Calculated properties

With r2SCAN on rescaled PBEsol geometries, we obtain for an isolated 1.2 nm thick (110) slab of AlCo (space group Pm-3m, #221) (slab of 6 atomic layers, ordered H adlayer (8.9 atoms/nm²) on the top surface, 300 K, transport along [1-10]) (remark: not checked against measurements) a ballistic conductance per width (Fermi level shifted by -0.2 eV) of 6.99 G₀/nm, a ballistic conductance per width (Fermi level shifted by -0.1 eV) of 7.05 G₀/nm, a ballistic conductance per width (Fermi level shifted by +0.1 eV) of 5.75 G₀/nm and a ballistic conductance per width (Fermi level shifted by +0.2 eV) of 5.17 G₀/nm. Calculations on ruthenium replacing hafnium in tetragonal HfO2 with DFT-r2SCAN (remark: this charge state isn't settled) yield a distance from the Ru atom to its nearest neighbour, O (charge 0) of 1.92 Å, a displacement of the Ru atom from the lattice site (charge 0) of 0.35 Å, a distance from the Ru atom to its nearest neighbour, O (charge -1) of 2.04 Å, a displacement of the Ru atom from the lattice site (charge -1) of 0.32 Å, a distance from the Ru atom to its nearest neighbour, O (charge -4) of 2.05 Å and a displacement of the Ru atom from the lattice site (charge -4) of 1.27 Å. Calculations on an O atom (bonded to 1 Ga and 2 Zn at 1.81 to 1.99 Å) in amorphous In-Ga-Zn-O (In:Ga:Zn = 1:3:2) (no defects, quench #3) with r2SCAN with semicore states (remark: such values missed their lab check; a learned potential made the glass) yield a quadrupole coupling C_Q of ¹⁷O of 6.31 MHz. Calculations on a Cl atom (bonded to Si and Co of the surface) of reacted MoCl5 (split into Cl3Mo (on Co and Si), Cl (on Co and Si) and Cl (on Si)) on Si-terminated bare CoSi2(111) surface (outermost trilayer Si-Co-Si) (at a coverage of 0.91/nm²) with RPBE ΔSCF on r2SCAN+rVV10 geometries (remark: its lab check passed, but had no case like this; other products may be lower) yield a core-level Cl 2p3/2 binding energy (from the Fermi level, calibrated to one measured line) of 198.78 eV. Calculations on HfMoGe (space group Pnma) (axes b < a < c) with DFT-r2SCAN yield a lattice constant a of 6.976 Å, a lattice constant b of 3.533 Å and a lattice constant c of 8.313 Å. Calculations on gaseous SiFI2 (name: fluorodiiodosilyl radical) with ωB97X-D3(BJ) yield a Si-F distance of 1.600 Å, a Si-I distance (center to ligand) of 2.414 Å, a F-Si-I angle of 108 degrees and a I-Si-I angle of 112 degrees. Calculations on SiBr3I/C54-TiSi2(111) (Si-terminated) with detailed balance with unit sticking on rev-vdW-DF2 (remark: this method missed its lab check on binding energies) yield a log10 of the desorption rate constant in s⁻¹ (200 °C) of 12.0, a log10 of the desorption rate constant in s⁻¹ (300 °C) of 12.8 and a log10 of the desorption rate constant in s⁻¹ (400 °C) of 13.3. With scalar-relativistic r2SCAN, we obtain for the Se–La pair (neutral atoms, isolated) (lowest-energy state found, μ > 0 for La(δ+) polarity) a dipole moment (0.7 Å apart) of 0.43 D, a dipole moment (0.8 Å apart) of 1.31 D, a dipole moment (0.9 Å apart) of 2.29 D, a dipole moment (1 Å apart) of 2.93 D, a dipole moment (1.1 Å apart) of 1.45 D and a dipole moment (1.2 Å apart) of 1.13 D. With rev-vdW-DF2//r2SCAN+rVV10, we obtain for the reaction GeH2(g) → GeH2* (addition to dangling bonds; the Ge atom bridges the two sites) at the two atoms of one dimer (bare Ge and bare Ge) on clean Si(001)-(2×1) (surface cell area 2.36 nm²) (remark: not checked against measurements) a reaction energy (from the separated reactants to the product) of -2.15 eV. Calculations on an O atom (bonded to 4 Zn; 2.90 Å from the defect) at interstitial H (charge -1; as H on metal; nearest metals Zn at 1.7 Å, In at 1.9 Å, Zn at 2.4 Å, In at 3.1 Å and Ga at 3.5 Å) in InGaZnO4 (amorphous) with HSE06 on r2SCAN geometries (remark: such values missed their lab check; a learned potential made the glass; usually not the lowest form at this charge) yield a quadrupole coupling C_Q of ¹⁷O of 2.82 MHz. Calculations on a free-standing 1.04 nm diameter [110] nanowire of Mo (space group Im-3m) (24 atoms per repeat, 300 K, current along the wire) with PBEsol on rescaled r2SCAN geometries (remark: not checked against measurements) yield a ballistic conductance (Fermi level shifted by -0.2 eV) of 8.68 G₀, a ballistic conductance (Fermi level shifted by -0.1 eV) of 9.57 G₀, a ballistic conductance (Fermi level shifted by +0.1 eV) of 7.67 G₀ and a ballistic conductance (Fermi level shifted by +0.2 eV) of 7.34 G₀. Calculations on the etch step CH2F2(g) → CH2F (on 1 N) + F (on 1 Ga) (CH2F2 breaking its C-F bond) on adsorbate-free GaN(10-10) (0.99 nm² supercell) with r2SCAN+rVV10 (remark: not checked against measurements) yield an adsorption energy before reaction (negative if bound) of -0.72 eV and a reaction energy (from the separated reactants to the product) of -2.71 eV. Calculations on Heusler Cu2TiIn (space group Fm-3m) (r2SCAN structure) with r2SCAN + Boltzmann transport with a constant mean free path (remark: not checked against measurements) yield a transverse orbital magnetoresistance Δρ/ρ (averaged over three axes, with field times mean free path at 100 T nm) of 0.18 %, a transverse orbital magnetoresistance Δρ/ρ (averaged over three axes, with field times mean free path at 1000 T nm) of 9.9 %, a longitudinal orbital magnetoresistance Δρ/ρ (averaged over three axes, with field times mean free path at 100 T nm) of 0.26 % and a longitudinal orbital magnetoresistance Δρ/ρ (averaged over three axes, with field times mean free path at 1000 T nm) of 14 %. With rev-vdW-DF2, we obtain for atomic Br adlayer on Rh(111) (1.01 nm² surface supercell) a work function (1.0 per nm²) of 5.25 eV, a mean Bader charge per adsorbate (1.0 per nm²) of -0.23 e, a work function (3.0 per nm²) of 4.99 eV, a mean Bader charge per adsorbate (3.0 per nm²) of -0.24 e, a work function (4.0 per nm²) of 4.89 eV and a mean Bader charge per adsorbate (4.0 per nm²) of -0.24 e. With a collision-limit estimate on PBE0-D3(BJ), we obtain for the gas-phase reaction Ir(C5Me5)(CO)2 → Ir(CO)2 + C5Me5 (remark: not checked against measurements; spin-orbit coupling is treated only roughly) a log10 of an upper bound on the high-pressure rate constant in s⁻¹ (200 °C) of -22.2, a log10 of an upper bound on the high-pressure rate constant in s⁻¹ (300 °C) of -14.8 and a log10 of an upper bound on the high-pressure rate constant in s⁻¹ (400 °C) of -9.7. With HSE06 (partly with r2SCAN force constants) + T-matrix and Boltzmann transport, we obtain for P on N's site in wurtzite InN (space group P63mc) (neutral, 1e20 defects/cm³, averaged over directions) (remark: the same calculation in r2SCAN missed its lab check) a lattice thermal conductivity at 300 K (free paths limited by boundaries to 20 nm) of 10.7 W/(m K), a lattice thermal conductivity at 300 K (free paths limited by boundaries to 100 nm) of 24.6 W/(m K) and a lattice thermal conductivity at 300 K (free paths limited by boundaries to 1000 nm) of 48.8 W/(m K). Calculations on the reaction Ru(chd)(CO)3(g) + 3 O3(g) → Ru(s) + C6H6(g) + 3 CO2(g) + H2(g) + 3 O2(g) (chd: 1,3-cyclohexadiene) with rev-vdW-DF2 (remark: this method missed its lab check, putting depositions too far uphill) yield an electronic reaction energy of -10.91 eV, a reaction free energy with each gas at 1 bar (200 °C) of -13.47 eV, a reaction free energy with each gas at 1 bar (300 °C) of -13.97 eV and a reaction free energy with each gas at 1 bar (400 °C) of -14.47 eV. Calculations on the etch step (*O)SiF3 + H2O(g) → *OH + SiF3(OH)(g) (H2O breaking the last Si-O back bond; once the site has reacted with 1 HF) on α-quartz SiO2(0001) with 9.7 geminal OH groups per nm² (surface unit cell of 1.44 nm²) with ωB97M-V//r2SCAN+rVV10 with a CCSD(T) cluster correction (remark: r2SCAN+rVV10 missed its lab check on barriers) yield an activation barrier (from the adsorbed state) of 1.34 eV, a transition-state energy (relative to the separated reactants) of 1.07 eV, a reverse barrier (from the adsorbed products) of 1.39 eV and an overall barrier (largest rise from any state to a later one, desorption included) of 1.34 eV. With rev-vdW-DF2, we obtain for the reaction NH3* + F* → NH2* + HF* on Al/Ir-terminated IrAl(110) a N-H distance in the transition state (breaking bond) of 1.58 Å, a H-F distance in the transition state (forming bond) of 1.06 Å, a magnitude of the transition state's imaginary frequency (rigid slab) of 289 cm-1, a net Bader charge on the adsorbate in the transition state of -0.79 e and a zero-point correction to the forward barrier of -0.13 eV. Calculations on CaCo2Si2 (space group I4/mmm, #139) ((111)-oriented single crystal, current direction [1-10], completely diffuse boundary scattering at the surfaces) with r2SCAN + a Boltzmann size-effect model (remark: not checked against measurements; its bulk resistivity comes from a calculation that missed its lab check) yield a thin-film resistivity at 295 K (5 nm thick) of 28.4 μΩ cm, a thin-film resistivity at 295 K (10 nm thick) of 21.5 μΩ cm and a thin-film resistivity at 295 K (20 nm thick) of 17.7 μΩ cm. With detailed balance with unit sticking on rev-vdW-DF2, we obtain for the C2H6 adsorbate on Ir(111) (remark: this method missed its lab check on binding energies) a log10 of the desorption rate constant in s⁻¹ (200 °C) of 11.6, a log10 of the desorption rate constant in s⁻¹ (300 °C) of 11.9 and a log10 of the desorption rate constant in s⁻¹ (400 °C) of 12.2. Calculations on antimony replacing phosphorus in cubic GaP (N_defect = 1E+20 cm-3, zero defect charge) with HSE06 (partly with r2SCAN force constants) + T-matrix and Boltzmann transport (remark: the same calculation in r2SCAN missed its lab check) yield a lattice thermal conductivity at 200 K of 63.7 W/(m K), a lattice thermal conductivity at 400 K of 34.6 W/(m K) and a lattice thermal conductivity at 600 K of 24.5 W/(m K). With PBE0-D3(BJ), we obtain for gaseous GeCl2(PH3) a dipole moment of 4.60 D, a HOMO energy of -7.28 eV, a calculated HOMO-LUMO gap of 5.82 eV, a zero-point energy of 75.9 kJ/mol, a standard entropy at 298 K of 373 J/(mol K) and a harmonic wavenumber of the strongest infrared band of 963 cm-1. Calculations on H2 adsorbed on Si-terminated tetragonal MoSi2(112) precovered with 3.2 CH per nm² (1.24 nm² surface supercell) with r2SCAN+rVV10//rev-vdW-DF2 (remark: the same calculation in rev-vdW-DF2 missed its lab check on clean surfaces) yield an adsorption energy (negative if bound) of -0.08 eV and a change in adsorption energy from the clean surface (positive if weaker) of -0.02 eV. Calculations on gaseous MoCl3(NCMe) (name: (acetonitrile)trichloromolybdenum) with ωB97M-V//ωB97X-D3(BJ) yield a change in the cation's energy on relaxing from the neutral's geometry of -0.93 eV and a change in the anion's energy on relaxing from the neutral's geometry of -0.96 eV. Calculations on gaseous cyclo[CH(SiH3)CHCHCHCH] with PBE0-D3(BJ) yield a shortest Si-H distance of 1.480 Å, a longest Si-H distance of 1.49 Å, a Si-C distance of 1.90 Å, a shortest C-H distance of 1.080 Å, a longest C-H distance of 1.09 Å and a shortest C-C distance of 1.350 Å. Calculations on Ga (space group Cmcm, #63) ((101) surface orientation, in-plane transport direction orthogonal to [10-1], no grain boundaries, purely diffuse surface scattering) with r2SCAN + a Boltzmann size-effect model (remark: the lattice has imaginary phonons at 295 K in one or more functionals) yield a thin-film resistivity at 295 K (5 nm thick) of 19.1 μΩ cm, a thin-film resistivity at 295 K (10 nm thick) of 14.6 μΩ cm and a thin-film resistivity at 295 K (20 nm thick) of 12.2 μΩ cm. With rev-vdW-DF2, we obtain for HNEt2 adsorbed on bare Co(0001) (intact molecule, surface coverage 1.19 nm^-2) (remark: the same calculation in r2SCAN+rVV10 missed its lab check) an adsorption energy (negative if bound) of -1.11 eV. Calculations on crystalline silicon (Fd-3m) with 7.7×10²⁰ cm⁻³ of germanium impurities occupying 1.56% of the lattice sites (neutral dopants in a periodic supercell, undoped r2SCAN lattice parameters, without SOC) with HSE06 on r2SCAN geometries (remark: not checked against measurements) yield a shift of the valence band edge on doping (aligned at the host's cores) of 0.010 eV, a spectral weight kept by the valence band edge of 100 %, a share of the valence band edge on Ge of 2.5 %, a shift of the conduction band edge on doping (aligned at the host's cores) of 0.003 eV, a spectral weight kept by the conduction band edge of 99 % and a share of the conduction band edge on Ge of 2.0 %. With DFT-r2SCAN, we obtain for wurtzite AlN with Mg on 18.8% of the cation sites and compensating vacancies on 6.25% of the N sites (stress-free, Al39Mg9N45 SQS supercell, one configuration, monodomain) (remark: the same calculation in r2SCAN+rVV10 missed its lab check) a piezoelectric constant d33 of 10.5 pm/V, a piezoelectric constant d31 of -3.7 pm/V, a piezoelectric constant d15 of -3.2 pm/V and a piezoelectric constant d33,f of a clamped film (along c) of 7.50 pm/V. With ωB97M-V//PBE0-D3(BJ), we obtain for the gas-phase reaction TeH(NiPr2) → TeH2 + iPrN=CMe2 (remark: not checked against measurements) a reaction enthalpy at 298 K of 11.4 kJ/mol, a Gibbs energy of reaction at 298 K and 1 bar of -41 kJ/mol, a Gibbs energy of reaction at 500 K and 1 bar of -77 kJ/mol and a Gibbs energy of reaction at 700 K and 1 bar of -112 kJ/mol. Calculations on titanium replacing silicon in β-N4Si3 (charge -2, spin 1, about Cs symmetry, nucleus: Si with 4 N at 1.67 to 1.76 Å, 3.32 Å from the atom with the most spin, mean of 2 alike) with DD-PBE0 on HSE06 geometries yield a net spin on the atom (in its Voronoi cell) of 0.006 electrons.